First-principles data

PBEsol run on Cu (Fm-3m), adsorbed atomic I on the (100) surface, unreconstructed, with the step along [011], on the vicinal (9 -1 1) surface with terraces 11.4 Å wide, one I per 7.6 Å of step, with I at the step, bonded to 2 Cu of the step's edge and 1 Cu of the step's foot finished: height above the unrelaxed step edge = 0.95 Å, offset from the unrelaxed step edge towards the lower terrace = 1.95 Å, shortest I-Cu distance = 2.59 Å
optB88-vdW//rev-vdW-DF2 run on the reaction Pt(acac)2* + O* → Pt(CH3C(O)CHC(CH2)O)(acac)* + OH* on Pt(111), acac: acetylacetonate (remark: this method puts whole depositions too far uphill) finished: reaction energy (each species adsorbed separately) = -0.22 eV
DD-RSH-CAM run on CuAu-ordered Ga0.5Al0.5As, zirconium substitutional on gallium (Zr(Ga)), ordered phase of the alloy (remark: less sure for a partly filled d or f shell; a charge may not be stable; this method missed its lab check) finished: transition level below conduction band (0/-1) = 0.01 eV
r2SCAN+rVV10 run on bare InP(110), reaction SiH4(g) → SiH3* + H* (dissociative adsorption; SiH3 goes to the P atom and H to the In atom) at two top atoms that face each other across a trough (bare In and bare P), 1.47 nm² surface cell (remark: its k-points omit Γ, so the gap may be too wide) finished: highest occupied level of the slab (before the step, relative to vacuum) = -5.61 eV, lowest unoccupied level of the slab (before the step, relative to vacuum) = -3.66 eV
r2SCAN with half a core hole run on amorphous-phase Ga2O3, O atom (neighbours Ga at 1.84 Å (which has 5 O), Ga at 1.93 Å (5 O), Ga at 1.94 Å (5 O)), pristine, quenched model 5, 1 eV broadening, energies calibrated against the measured ZnO peak (remark: such values missed their lab check; a learned potential made the glass) finished: onset of the O K-edge absorption (where the cross-section reaches 0.25 Mb) = 532.40 eV, centroid of the O K-edge absorption (over 528 to 548 eV) = 539.75 eV, peak energy of the O K-edge absorption (1st of 3 peaks) = 534.4 eV, peak energy of the O K-edge absorption (2nd of 3 peaks) = 539.6 eV, peak energy of the O K-edge absorption (3rd of 3 peaks) = 542.6 eV
DD-PBE0 on HSE06 geometries run on wurtzite GaN (P63mc), Mn on Ga's site next to interstitial N, charge -1, spin 2, about Cs symmetry, nucleus: Ga with 4 N at 1.92 to 1.96 Å, 3.19 Å from the atom with the most spin, mean of 2 alike (remark: the isotropic part lacks core polarization) finished: isotropic ⁶⁹Ga hyperfine coupling a = 12.3 MHz, axial ⁶⁹Ga hyperfine coupling b (A∥ = a + 2b) = 0.78 MHz
HSE06 ΔSCF on r2SCAN+rVV10 geometries run on hydroxylated m-ZrO2(001) slab with 7.5 bridge-bonded OH per nm² of surface, surface O atom (bonded to 2 Zr, and to Al of the adsorbate; 0.6 Å below the adsorbate-free surface's top heavy atom) beside the adsorbed product of the step O-H* + AlCl3 → O-AlCl2* + HCl, areal coverage of 0.93 per square nanometer (remark: its lab check passed, but had no case like this; the product may have lower forms) finished: core-level O 1s binding energy (from the vacuum level of the adsorbate-free surface, calibrated to one measured line) = 535.08 eV, core-level O 1s binding-energy shift (relative to the substrate's own line) = 0.03 eV
binary-encounter-Bethe (BEB) theory on Hartree-Fock orbitals with an ωB97M-V threshold run on gaseous MoCl5(hmds), name: (bis(trimethylsilyl)amido)pentachloromolybdenum (remark: not checked against measurements) finished: total electron-impact ionization cross section at 10 eV = 0.101 Å², total electron-impact ionization cross section at 12 eV = 0.866 Å², total electron-impact ionization cross section at 15 eV = 4.63 Å², total electron-impact ionization cross section at 20 eV = 14.8 Å², total electron-impact ionization cross section at 30 eV = 29.2 Å², total electron-impact ionization cross section at 50 eV = 41.1 Å²